First-principles data

1. the gas-phase reaction CH3C(O)OH + cyclo[NHSiH2NHSiH2] → CH3C(O)OSiH2NHSiH2NH2, second reactant: a molecular model of a silazane ring of two Si; surface modeled: silicon nitride: r²SCAN-D4//ωB97X-D3(BJ) (remark: not checked against measurements; a structure keeps a stray imaginary mode) activation enthalpy at 298 K relative to the separated reactants on the singlet surface -40.3 kJ/mol
2. free-standing HfO2 slab (parent phase: polar orthorhombic Pca21, orientation: (001), cation layers: 6), polar axis c, with 2 H2O taken up on each face and 1 × (H⁺ taken off on the positive face and H⁺ added on the negative face) per 26 Å² cell: r²SCAN+rVV10 (remark: not checked against measurements) surface stress along the 5.01 Å cell edge (tensile positive) 0.02 N/m, surface stress in the in-plane direction orthogonal to the 5.01 Å edge of the surface cell (positive values tensile) -1.37 N/m, magnitude of the surface shear stress along the 5.01 Å cell edge 0.42 N/m
3. coherent epitaxial V film on Al(111): r²SCAN+rVV10 in VASP (remark: this method missed its lab check on wetting) monolayer binding energy per adatom, relative to atoms in vacuum, for the first ML (> 0 if bound) 4.12 eV, E_buried − E_overlayer per film atom, for the first monolayer under the top substrate layer -1.02 eV
4. slab model of the tetragonal ZrO2 (100) surface (P42/nmc, free-standing, 8 cation layers), indexed on a 3.6 × 3.6 × 5.2 Å cell, 1×2 cell, bare: r²SCAN+rVV10 (remark: not checked against measurements; it may have no barrier to the lower form; only metastable) ⟨q_Bader⟩ of cations in cation layer 7 (numbered from the higher-E_vac side) 2.66 e, ⟨q_Bader⟩ of cations in cation layer 8 (numbered from the higher-E_vac side) 2.61 e
5. amorphous SiO2 with 4.1 OH per nm² plus the O-MoOCl3* groups left by O-H* + MoOCl4 → O-MoOCl3* + HCl, reaction MoOCl3* + H2 → MoHOCl2* + HCl, 1.45 nm² cell: r²SCAN+rVV10 (remark: one patch of a glass that a learned potential made; the slab has a lower form) Mo–H bond length of the newly formed bond in the product 1.69 angstrom
6. C_Si substitutional defect at the coincidence-site-lattice interface of Si-terminated CoSi2(111) with β-phase Si3N4(0001), one solute atom per 0.49 nm², matched at 4:1 surface cells, rotated by 0°, Si3N4 strained by -1.2% and -1.2%: DFT-r2SCAN (remark: this method missed its lab check; an idealized interface, with no sites tried inside the Si3N4; the fracture surfaces are metastable) change in ideal work of separation per segregant atom, Rice-Wang thermodynamic model, segregant on the CoSi2 fracture surface (negative if embrittling) 0.23 eV, solute-induced change in the work of separation per unit area, with the solute left on the CoSi2 fracture surface 0.08 J m⁻²
7. RP-phase Sr2TiO4 with 2 Hf_Ti per 4 f.u., lowest arrangement found, stress-free, space group P21/c, the ideal Ruddlesden-Popper cell's axes a ≤ b: DFT (LDA) (remark: not checked against measurements) unit-cell dimension a 3.954 angstrom, lattice constant b 3.954 angstrom, c 12.374 angstrom, cell volume divided by the number of formula units 96.70 Å3, mean bridging-anion bond angle between neighbouring octahedra 173.7 deg
8. epsilon-NiIn [P6/mmm]: DFT-PBEsol (remark: not checked against measurements) squared Drude plasma frequency (ħω_p)² along a 9.04 eV², (ħω_p,c)² 60.0 eV²
9. amorphous Al2O3 with 7.2 OH/nm², reaction O-H* + PCl3 → O-PCl2* + HCl, 1.11 nm² cell: optB88-vdW//r²SCAN+rVV10 (remark: not checked against measurements; one patch of a glass that a learned potential made; other bonds change too; the slab has a lower form) final-state energy with products adsorbed, relative to reactants at infinite separation -1.69 eV, reaction energy between isolated reactants and isolated products -1.18 eV, energy cost of desorbing the volatile by-product 0.52 eV
10. the second transition state in the aqueous cleavage of the Si-C bond of SiF3-CH3 (a cluster model of a low-k organosilicate) by HF, 4 further explicit waters, etchant at 1 mol/L, associative path; at this point: Si-O forms, Si-C breaks and 2 H transfers: B3LYP-D4/C-PCM silicon–carbon separation along the bond to the leaving group 2.043 angstrom, abs(ν_imag) 1023 cm⁻¹, interatomic distance r(Si-O) for the developing bond 3.036 angstrom, ∠(incoming group···central atom–leaving group) 59 deg
11. layer of atomic O on the Si-terminated Mo3Si(110) surface, 4.4 O atoms/nm²: RPBE on rescaled rev-vdW-DF2 geometries (remark: the same calculation in rev-vdW-DF2 missed its lab check on pure metals) mean adsorption energy per O atom (O taken from gaseous H2O minus H2, negative if exothermic) -0.43 eV
12. aqueous [BF3(H2O)], tetrahedral, singlet: B3LYP-D4/C-PCM with 12 explicit outer waters B–F bond length (avg.) 1.406 angstrom, mean B–O(H2O) bond length 1.483 angstrom, no. of H-bonds donated to outer H₂O 2, no. of H-bonds accepted from outer H₂O 2
13. amorphous In-Ga-Zn oxide (In:Ga:Zn = 2:1:3), O atom (bonded to 1 In, 1 Ga and 1 Zn at 1.87 to 2.03 Å), defect-free, quenched sample 2: DFT-r2SCAN (remark: such values missed their lab check; a learned potential made the glass) C_Q (e²qQ/h) of ¹⁷O 5.21 MHz, η (EFG) 0.55
14. tetragonal NbP [No. 109], freestanding (112) thin film (t = 0.44 nm), 4 atomic layers, unlike faces with the top one Nb-terminated, 300 K, current along [11-1]: DFT-r2SCAN (remark: not checked against measurements) ballistic conductance per unit width for a Fermi level shift of -0.2 eV 3.17 G₀/nm, ballistic conductance per unit width for a Fermi level shift of -0.1 eV 0.890 G₀/nm, ballistic conductance per unit width for a Fermi level shift of +0.1 eV 1.01 G₀/nm, ballistic conductance per unit width for a Fermi level shift of +0.2 eV 2.15 G₀/nm
15. an isolated pair of neutral H and Sc atoms, lowest electronic state found, head-on collision, by centre-of-mass energy: scalar-relativistic PBE0 (remark: not checked against measurements) r_min at 1000 eV 0.1378 angstrom, r_min at 3000 eV 0.0658 angstrom
16. a free-standing (112) film of 8 cation layers cut from tetragonal (P42/nmc) Hf0.5Zr0.5O2, indexed on a 3.6 × 3.6 × 5.2 Å cell, Hf and Zr in alternate planes, with 1 × (3 O replaced by 2 N) on each face per 37 Å² cell: r²SCAN+rVV10 (remark: not checked against measurements; it may have no barrier to the lower form; rough, as the bare film leaves this phase; only metastable) oxygen-to-nitrogen exchange reaction energy of the bare film with NH3, evolving H2O, per 3 O replaced by 2 N (negative when favoured) 4.906 eV
17. the reaction CN* → C* + N* on Si-terminated C54-TiSi2(111): optB88-vdW//rev-vdW-DF2 (remark: the same calculation in rev-vdW-DF2 missed its lab check; the surface itself rearranges) activation energy from the adsorbed reactant 0.98 eV
18. 4H-SiC [No. 186], point defect Gd_C, on the 2a site with 4 Si neighbours at a mean 1.89 Å: DFT-r2SCAN unpaired electron count excluding 4f shells at charge +5 0.0, unpaired electron count excluding 4f shells at charge +4 1, unpaired electron count excluding 4f shells at charge +3 0.0, unpaired electron count excluding 4f shells at charge +2 1, unpaired electron count excluding 4f shells at charge +1 0.0, unpaired electron count excluding 4f shells at charge 0 1
19. *NH2N → *NH2 + *N over Ru(0001): r²SCAN+rVV10//rev-vdW-DF2 (remark: not checked against measurements) reaction energy relative to isolated adsorbed species, without coadsorbate interactions -1.70 eV
20. cubic InAs [No. 216], substitutional N solute on the As site at a coherent (111) twin boundary, a rotation twin, charge 0: DFT-r2SCAN QTAIM charge of N in the site adjacent to the fault plane -1.44 e, nearest-neighbor distance of N on the site nearest the fault plane 2.259 angstrom, Bader charge of N far from the fault -1.44 e, nearest-neighbor distance of N far from the fault 2.259 angstrom, V_rel (far from the fault) -33.5 Å3
21. CuAu-I ordered InGaAs2 [No. 115], Va_In–H_i center, an ordered alloy, in its lowest form at each charge: DFT-r2SCAN (remark: one charge would lose its carrier to a band; not checked against measurements) (1-/2-) charge transition level above the VBM 0.30 eV, ∂(ε(-1/-2) − E_VBM)/∂P 2 meV/GPa, d(E_C − E_T)/dp, -1/-2 level 94 meV/GPa
22. bare, unpassivated (110) NiAl, O atom (bonded to C, and to Al of the surface; accepting an H bond from O) of intact adsorbed hexafluoroacetylacetone (enol), coverage 1.08 per nm²: r²SCAN on r²SCAN+rVV10 geometries Bader charge on O in the ground state -1.33 e, Bader charge on O in the core-hole state, including the charge of the hole -0.81 e, gain in QTAIM electron population of the adsorbate due to the core hole (exaggerates the charge transfer) 0.59
23. tetragonal CuAuSn [No. 139], r2SCAN structure: LAK + Boltzmann transport with a constant mean free path (remark: the same calculation in r2SCAN missed its lab check) 1/(e·abs(mean R_H)) at 295 K 9.86 ×10²² cm⁻³, μ_H/λ at 295 K (mean free path λ in nm) 0.572 cm²/Vs
24. cubic Ag [No. 225], coherent (111) twin boundary, under 3% tensile strain along the plane's normal, counting the work against that constant stress: RPBE on r²SCAN geometries (remark: not checked against measurements) planar fault energy 2.4 mJ/m²